Computed values

At the DFT (r2SCAN) level, a (111)-oriented orthorhombic gadolinium nickel carbide GdNiC2 surface (Amm2, No. 38) shows a r²SCAN adsorption energy E_ads of molecularly adsorbed H2 of -0.17 eV.
At the r2SCAN+rVV10 level, CrTeSe4 (P2/m) (remark: the magnetic order is undecided) shows a maximum atomic magnetic moment μ_max of 2.73 μB, a magnetization of 0.18 T, an absolute spin polarisation at the Fermi level of 24 % and an energetic preference for ferromagnetism over the lowest-lying alternative ordering of 1 meV per magnetic atom.
According to r2SCAN+U, monoclinic lithium cobalt tin oxide Li2CoSnO4 (P2/m, No. 10) has a maximum atomic magnetic moment μ_max of 2.61 μB, a magnetization of 0.00 T and an energetic preference for ferromagnetism over the lowest-lying alternative ordering of -3 meV per magnetic atom.
According to DFT (r2SCAN), V in dilute solid solution in orthorhombic palladium monosilicide has a solution energy of V on the Pd site of -0.46 eV, an enthalpy of solution of V substituting for Pd at the solubility limit of 0.94 eV, a ΔV per V-for-Pd substitution of -1.6 Å^3 and a solute–vacancy binding energy of V substituting for Pd of -0.39 eV.